Calculated properties

RPBE on rescaled r2SCAN geometries predicts that the H_i-N_i defect pair in Ta (elemental tantalum) (Im-3m) (108 atoms in the defect-free supercell) (remark: not checked against measurements) has a binding energy E$_{b}$ in the most energetically favorable arrangement identified (positive values indicate attraction) of 0.054 eV.
r²SCAN predicts that an O atom (bonded to 2 In, 1 Ga and 1 Zn; to 1 In, 1 Ga and 1 Zn without the defect; 3.18 Å from the defect) at an O vacancy (charge 0; the missing O was bonded to 2 In and 2 Zn; nearest metals Zn at 1.6 Å, Zn at 1.9 Å, In at 2.1 Å, In at 2.5 Å and Ga at 3.4 Å) in a-InGaZnO (In:Ga:Zn = 2:1:1) (remark: not checked against measurements; a learned potential made the glass; with the core hole its sign may differ) has an initial-state contribution to the O 1s binding energy shift from the average over O atoms in the defect-free film of 0.14 eV and a defect-induced initial-state shift in the O 1s binding energy of the same atom of 0.07 eV.
B2GP-PLYP-D3(BJ)//ωB97X-D3(BJ) predicts that the gas-phase dissociation GaH2(OSiMe3) → GaH2 + OSiMe3 (remark: not checked against measurements) has a D_0 of 4.90 eV.
HSE06 predicts that interstitial H in a non-crystalline In-Ga-Zn mixed oxide (In:Ga:Zn = 1:4:1 by moles of metal) (Δμ = 0 relative to ½H$_{2}$, E$_{F}$ = CBM, sample 8 with 174 atoms) (remark: a learned potential made the glass; not checked against measurements) has a formation energy of the most favorable site in the +1 charge state of -0.72 eV and a formation energy at the most stable site in charge state -1 (hydride only at charge -1) of 0.44 eV.
HSE06 predicts that near-interface Al_Ga with added F in a-SiO$_{2}$/a-InGaZnO$_{4}$ (model 2) (4.1 Å deep in a-InGaZnO$_{4}$, measured from interface 1) (remark: one site in one model; this method missed its lab check) has an isotropic O-17 hyperfine coupling constant of the atom with the largest spin density, charge state 0 of -51.9 MHz.
optB88-vdW//r2SCAN+rVV10 predicts that the reaction [C8H20NSi]* + HfCl4 → Cl* + [C8H20NSi]HfCl3* at a full inhibitor layer of butyl(dimethylamino)dimethylsilane (bound by SiMe2(nBu)(NMe2) → SiC8H20N* + ½ H2; 2.0 per nm²), less one molecule per cell, on clean (110) surface of tungsten (1.48 nm² of surface per supercell) (remark: not checked against measurements; from a constrained structure, not a true saddle) has a transition-state energy relative to the separated reactants of 0.42 eV and an activation energy E$_{a}$ referenced to the adsorbed state of 1.13 eV.
ωB97X-D3(BJ) gives gaseous CF3CHO⁺ (doublet, cation of: trifluoroacetaldehyde) a length of the C–F bond of 1.291 Å, a C–C separation of 1.856 Å, a length of the C–H bond of 1.109 Å and a length of the C–O bond of 1.150 Å.
PBEsol gives a 5-atom Sb cluster on Ru(0001) (lowest form found, unreacted with the surface) (remark: the same calculation in r2SCAN+rVV10 missed its lab check; a larger cell may hold a lower, longer shape) an energy cost of splitting off one atom as an isolated adatom of -0.03 eV.
r2SCAN+rVV10 predicts that Sc-doped antipolar orthorhombic Pbca Hf$_{0.5}$Zr$_{0.5}$O$_{2}$ with 6.25% Sc on the cation sites and 1.56% charge-compensating O vacancies on the O sites (ε$_{xx}$ = ε$_{yy}$ = -1% referred to the polar phase's (111) plane, this phase's own lowest-energy orientation, one SQS realization, Hf$_{15}$Zr$_{15}$Sc$_{2}$O$_{63}$) (remark: not checked against measurements) has a calculated energy gap (counting any defect levels) of 3.94 eV.
BEEF-vdW on rescaled rev-vdW-DF2 geometries gives S replacing one Si atom at a depth of 0.6 Å in Ni-terminated δ-Ni$_{2}$Si(100) (lattice parameters b < a < c, S moves off the lattice site on relaxation) (remark: the same calculation in rev-vdW-DF2 missed its lab check on pure metals; the clean slab may be magnetic) a S-for-Si substitutional energy with μ(S) = E(H$_{2}$S, gas) − E(H$_{2}$, gas) and μ(Si) = E(solid Si) per atom of -0.45 eV.
HSE06 ΔSCF on r2SCAN geometries gives the nearest metal to an H on metal at an O vacancy holding two H (charge 0) in a-InGaZnO$_{4}$ (cooling rate 270 K/ps) (remark: not checked against measurements; a learned potential made the glass; some sites include a lasting rearrangement of the glass) a ΔBE(Zn 2p) relative to the Zn mean in the defect-free film (max of 5 Zn sites) of 0.27 eV and an intersite spread in the chemical shift of the Zn 2p photoelectron binding energy (1σ, restricted to the 5 sites where that atom is Zn) of 0.09 eV.
r2SCAN+rVV10 predicts that a 3-atom W cluster on bare TiN(111), ending in Ti (lowest form found, unreacted with the surface) (remark: this method missed its lab check; the slab's magnetism may be an artefact) has an energy per atom relative to the bulk metal of 1.88 eV and an E$_{b}$/n relative to isolated gas-phase atoms (positive = bound) of 6.47 eV.